DFT results

Crystal & Symmetry & System & Theory & Remark & Result \\
\hline
intermetallic CuTaRuCo$_{5}$ & Pmm2 & at the lattice parameters of TiTaRuCo$_{5}$ & PBEsol & - & average nearest-neighbor distance ⟨d$_{NN}$⟩ 2.497 Å; average distance from the Cu site to its 12 nearest neighbors 2.516 Å \\
NaNbSe$_{2}$ (sodium niobium selenide) & P6$_{3}$/mmc & biaxial ε$_{∥}$ = +1.2%, (0001) plane & PBE & - & hole conductivity effective mass (directional harmonic mean) 0.740 m_0 \\
Al$_{4}$Ga$_{3}$N$_{5}$As$_{2}$ & R3m & - & r2SCAN & doubtful: it includes the strain energy of another functional's geometry & ΔH$_{f}$ -0.9 eV atom⁻¹ \\
CdMnS$_{2}$ (cadmium manganese sulfide) & P$\bar{3}$m1 & - & r2SCAN & not the ground state & magnetic moment per atom 1.2 μ_B/atom \\